Within RPBE//rev-vdW-DF2, the reaction Co(tmeda)Cl2* → Co(CH3N(CH2)CH2CH2N(CH3)CH3)Cl2* + H* on Co/Si-terminated CoSi(100) precovered with 3.8 I per nm² (1.56 nm² cell, tmeda: tetramethylethylenediamine) (remark: the search may have missed a lower arrangement of the layer) is found to have an intrinsic activation energy of the surface step, from the adsorbed reactant of 2.21 eV.
Rh(CH$_2$CHCH$_2$)$_2$* → Rh(CH$_2$CHCH$_2$)(CH$_2$CHCH)* + H* on Rh(100) was studied in r2SCAN+rVV10//rev-vdW-DF2 (remark: the same calculation in rev-vdW-DF2 missed its lab check), where its intrinsic activation energy of the surface step, from the adsorbed reactant equals 0.42 eV.
splitting of RuH(PF$_3$)$_2$* into RuH(PF$_3$)* + PF$_3$* on the mixed aluminum/ruthenium-terminated RuAl(110) surface was studied in r2SCAN+rVV10//rev-vdW-DF2 (remark: the same calculation in rev-vdW-DF2 missed its lab check; the slab's lower magnetic state isn't used), where its intrinsic activation energy of the surface step, from the adsorbed reactant equals 0.36 eV.
C5H6(a) → C5H5(a) + H(a) on Ti$_5$Si$_3$(0001) (Si/Ti-terminated) was studied in optB88-vdW//rev-vdW-DF2 (remark: the same calculation in rev-vdW-DF2 missed its lab check; the program warned about an electronic state), where its intrinsic activation energy of the surface step, from the adsorbed reactant equals 0.53 eV and its apparent activation energy relative to the gas-phase reactant equals -1.57 eV.